Computed values

HSE06 gives an iridium monosilicide(010) slab (space group P2₁/c) (slab thickness = 6.8 Å) a calculated VBM–CBM gap of 0.0 eV.

HISS gives a sheet of HfW2O8 (space group P-3m1) (2 layers) a calculated VBM–CBM gap of 6.1 eV.

r2SCAN gives an intermetallic NbNiAl₂(100) slab (space group I4̄m2) (slab thickness = 5.7 Å) a calculated VBM–CBM gap of 0.0 eV.

r²SCAN+rVV10 gives the (100) surface of Mg2HfO4 (space group C2/m) (15.8 Å film) a calculated VBM–CBM gap of 4.5 eV.

PBEsol predicts that the (112̄0) face of copper aluminum fluoride CuAlF₆ (space group R3̄) (slab thickness = 7.3 Å) has a calculated VBM–CBM gap of 0.0 eV.

r²SCAN+D4 predicts that the (100) surface of Fr4OCl2 (space group I4/mmm) (11.6 Å film) has a calculated VBM–CBM gap of 1.0 eV.

HSE06 gives the (010) surface of Ba2ZnSn (space group P21/m) (9.6 Å film) a calculated VBM–CBM gap of 0.3 eV.

HSE06 predicts that the (101) surface of YbPb (space group P4/mmm) (13.8 Å film) has a calculated VBM–CBM gap of 0.0 eV.